DFT results

crystal & space group & system & functional & remark & E$_{form}$ [eV/atom] \\
\hline
SnGeTe$_2$ & R3m & - & PBE & - & -0.18 \\
LuHgAlC$_2$ & P$\bar{4}$m2 & - & PBEsol & doubtful: it includes the strain energy of another functional's geometry & 0.60 \\
AlSc2N3 & C2/m & C2/m order with 44% unlike pairs & r2SCAN & - & -1.88 \\
Ta5C6 & P63/mcm & - & PET-OMAD-S (machine-learned potential) & - & -0.22 \\
PtAgCu$_3$ & R3m & - & LDA & - & 0.01 \\
In5GaN4As2 & P31m & - & SevenNet-0 (machine-learned potential) & - & 0.12 \\
Sc2GaAlO6 & R3 & - & PBE & - & -2.93 \\
Sr$_4$Hf$_3$O$_{10}$ & I4/mmm & - & PBE & doubtful & -3.23 \\